Computed values

Within DFT-r2SCAN, C₂NiSc (space group P4/nmm) is found to have a phonon-limited basal-plane resistivity at 300 K of 32.84 μΩ cm, a phonon contribution to the c-axis resistivity at 300 K of 31.43 μΩ cm, a λe-ph of 0.493 and an electron mean free path at 300 K of 4.935 nm.

Within DFT-HSE06, Cu₃S₂Tl (space group P3̄m1) is found to have a calculated band-gap energy of 1.8 eV.

Ta2Nb2CN (space group Imm2) was studied in PET-OMat-S (machine-learned potential) (remark: without LO-TO splitting), where its maximum zone-center phonon frequency (no LO-TO splitting) equals 666 cm-1.

Within LDA (VWN), BIn₃N₄ (space group P4̄3m) (P = 9 GPa) is found to have an average DOS within approximately ±0.2 eV of the Fermi level of 0.032 states/eV per atom.

Within PET-OMAD-S+D3(BJ) (machine-learned potential), SiSSe (space group Ima2) (+2% biaxial strain in the (010) plane, other dimensions held) (remark: doubtful: it relaxed to a cell whose proportions differ from the given one's by over 8%) is found to have a lowest ω_opt(Γ) (< 0 if imaginary) of 53.90 cm-1.

Within DFT-r2SCAN, BrCl₂F₆K₃ (space group C2/m) is found to have a mean high-frequency relative permittivity of 2.076 and a directionally averaged long-wavelength refractive index of 1.441.

AgNSnSr₂ (space group P4/mmm) was studied in HSE03, where its calculated band-gap energy equals 0.0 eV.

Within SevenNet-l3i5+D3(BJ) (machine-learned potential), Rb2CaZnF6 (space group Fm-3m) is found to have a cell volume per atom of 16 Å^3/atom.